{"formula": "NaIrS2", "sg": "R-3m", "xc": "DFT-r2SCAN", "effective mass of electrons [mₑ]": 0.39}
{"formula": "MgPbF6", "sg": "#225", "xc": "r²SCAN+rVV10+SOC", "effective mass of electrons [mₑ]": 0.65}
{"formula": "Ca2Cu4SeS3", "sg": "#8", "xc": "DFT-PBEsol", "effective mass of electrons [mₑ]": 0.17}
{"formula": "NaHSe", "sg": "I4mm", "xc": "r²SCAN+rVV10", "effective mass of electrons [mₑ]": 0.32}
{"formula": "Sr2SiGeN4", "sg": "#82", "xc": "r²SCAN+D3(BJ)", "remark": "doubtful", "effective mass of electrons [mₑ]": 1.36}
{"formula": "half-Heusler NbIrGe", "sg": "F-43m", "xc": "DFT-HSE06", "effective mass of electrons [mₑ]": 0.26}
{"formula": "K2Li2TiSe4", "sg": "#12", "xc": "DFT-r2SCAN", "remark": "doubtful", "effective mass of electrons [mₑ]": 0.55}
{"formula": "Zn2SnSiP4", "sg": "#82", "xc": "DFT-r2SCAN", "effective mass of electrons [mₑ]": 0.40}
{"formula": "Ca4SeSF4", "sg": "#12", "xc": "r²SCAN+D3(BJ)-ATM", "effective mass of electrons [mₑ]": 0.62}
{"formula": "MgCd4Se5", "sg": "#82", "xc": "DFT-PBEsol", "effective mass of electrons [mₑ]": 0.09}
{"formula": "CaAl2C2", "sg": "#164", "xc": "DFT-r2SCAN", "effective mass of electrons [mₑ]": 0.39}
{"formula": "TiGeN2O", "sg": "Cc", "xc": "AM05", "remark": "doubtful", "effective mass of electrons [mₑ]": 2.21}
{"formula": "Rb2Mg2PSb", "sg": "#99", "xc": "AM05", "effective mass of electrons [mₑ]": 0.16}
{"formula": "Sr3S2Se", "sg": "#164", "xc": "revTPSS", "effective mass of electrons [mₑ]": 0.40}
{"formula": "GaAl2As3", "sg": "#20", "xc": "DFT (LDA)", "effective mass of electrons [mₑ]": 0.08}
{"formula": "Sr3CaSO3", "sg": "Amm2", "xc": "DFT-PBEsol", "remark": "doubtful", "effective mass of electrons [mₑ]": 0.47}